Task: estimate the RPBE//rev-vdW-DF2 result for Al(N(CH3)2)2F/Al-terminated D0₂₃-ZrAl3(110) (remark: the same calculation in rev-vdW-DF2 missed its lab check).
Answer: adsorption energy (negative values indicate binding) -1.70 eV and formation energy relative to Al(s), CH4(g), NH3(g), HF(g) and H2(g) 1.28 eV

Q: What does r2SCAN+rVV10//rev-vdW-DF2 give for HCOOH* on CH2CHCHCH2-precovered Mo(110), 1.8 CH2CHCHCH2 nm⁻² (1.12 nm² cell) (remark: the same calculation in rev-vdW-DF2 missed its lab check on clean surfaces; the layer has a lower arrangement that the search missed)?
A: The adsorption energy (negative values indicate binding) is -1.86 eV and the shift in adsorption energy vs. the clean surface (positive if weaker) is 0.07 eV.

Task: estimate the r2SCAN+rVV10//rev-vdW-DF2 result for SiHCl3 adsorbed on Ru/Si-terminated CsCl-type RuSi(110) precovered with 16.5 Ru per nm² (0.97 nm² cell) (remark: the same calculation in rev-vdW-DF2 missed its lab check on clean surfaces; the program warned about an electronic state; an adsorbed state may be short-lived; it may split as it lands).
Answer: adsorption energy (negative values indicate binding) -1.12 eV

Task: estimate the rev-vdW-DF2 result for Si2Cl6 adsorbed on Si-terminated C54-TiSi2(111) precovered with 3.7 CH3CH(CH3)O per nm² (1.36 nm² cell) (remark: this method missed its lab check on clean surfaces; the surface itself rearranges).
Answer: adsorption energy (negative values indicate binding) -0.57 eV and shift in adsorption energy vs. the clean surface (positive if weaker) -0.08 eV

Q: What does r2SCAN+rVV10//rev-vdW-DF2 give for CH3CH(CH3)OH* on CH2CHCH2-precovered Ru(0001), 2.9 CH2CHCH2 nm⁻² (1.02 nm² cell) (remark: the same calculation in rev-vdW-DF2 missed its lab check on clean surfaces)?
A: The adsorption energy (negative values indicate binding) is -0.83 eV.

Q: What does optB88-vdW//rev-vdW-DF2 give for NH3* on PF3-precovered Ir(111), 2.9 PF3 nm⁻² (1.03 nm² cell) (remark: the same calculation in rev-vdW-DF2 missed its lab check on clean surfaces)?
A: The adsorption energy (negative values indicate binding) is -1.33 eV and the shift in adsorption energy vs. the clean surface (positive if weaker) is -0.06 eV.

Task: estimate the rev-vdW-DF2//r2SCAN+rVV10 result for hexafluorobutadiene adsorbed on fluorinated bixbyite In2O3(111), with 3.4 bridging F per nm² (coverage 0.56 per nm², intact) (remark: not checked against measurements; electrons probably enter the slab's conduction band, so it's sensitive to the cell and method; a lower structure may have been missed; a bond of the surface opens).
Answer: E_ads (negative for stable adsorption) -1.87 eV

Q: What does optB88-vdW//rev-vdW-DF2 give for SiHCl3(ads) on NiSi(111) (Ni/Si-terminated, precovered with Cp at 1.9 × 10¹⁴ cm⁻²) (1.54 nm² cell) (remark: the same calculation in rev-vdW-DF2 missed its lab check on clean surfaces)?
A: The adsorption energy (negative values indicate binding) is -0.67 eV.

Task: estimate the rev-vdW-DF2//r2SCAN+rVV10 result for SiMe3(NMe2) adsorbed on Ge(111), with one H on each top Ge atom (coverage 0.80 per nm², intact) (remark: not checked against measurements).
Answer: E_ads (negative for stable adsorption) -0.40 eV

Q: What does RPBE//rev-vdW-DF2 give for Si2H6 adsorbed on a silicon-terminated CoSi2(111) slab precovered with 9.0 chlorine atoms per nm² (1.12 nm² cell) (remark: the same calculation in rev-vdW-DF2 missed its lab check on clean surfaces; the surface itself rearranges; may include a further rebuilding of the surface)?
A: The adsorption energy (negative values indicate binding) is 0.15 eV and the shift in adsorption energy vs. the clean surface (positive if weaker) is -0.04 eV.

Task: estimate the optB88-vdW//rev-vdW-DF2 result for Al(CH3)3 adsorbed on an aluminum-terminated Al3Ti(110) slab precovered with 17.9 titanium atoms per nm² (1.4 nm² cell) (remark: the same calculation in rev-vdW-DF2 missed its lab check on clean surfaces; the surface itself rearranges; the program warned about an electronic state; an adsorbed state may be short-lived; it may split as it lands).
Answer: adsorption energy (negative values indicate binding) -3.16 eV

Task: estimate the ωB97M-V//r2SCAN+rVV10 result for BuSH adsorbed on bare monoclinic HfO2(-111) (coverage 0.76 per nm², intact) (remark: not checked against measurements).
Answer: E_ads (negative for stable adsorption) -1.33 eV